compound & space group & case & method & remark & surface energy [J m-2] \\
\hline
trigonal CdHg$_{2}$S$_{3}$ & P3m1 & (11-20) surface, film 6.3 angstroms in thickness & PET-OMAD-S+D3(BJ) (machine-learned potential) & - & 0.6 \\
rhombohedral As$_{2}$BGa & R3m & (11-20) surface, film 3.7 angstroms in thickness & DFT-LDA & doubtful: it includes the strain energy of another functional's geometry & 0.6 \\